First-principles data

Task: estimate the DD-r2SCAN result for manganese at the hafnium position (Mn(Hf)) in monoclinic hafnium(IV) oxide (#14) (net spin moment: 3 μB for charge 0, 4 μB for charge -1) (remark: such values missed their lab check).
Answer: E_em for electron capture at q = 0 (vertical, if radiative) 2.95 eV and vertical optical transition energy for electron ionization at q = -1 5.59 eV